Calculated properties

According to r²SCAN+rVV10, a surface Si atom (bonded to H and 2 Si, and to S of the adsorbate; 0.1 Å above the adsorbate-free surface's top heavy atom) beside reacted COS (inserted into a surface Si-Si bond) on Si(100)-(2×1), with one H on each dimer atom (coverage 0.85 per nm²) (remark: other products may be lower) has a bond length Si-H of 1.49 Å, a bond length Si-Si of 2.35 Å and a bond length Si-S (to the adsorbate) of 2.16 Å.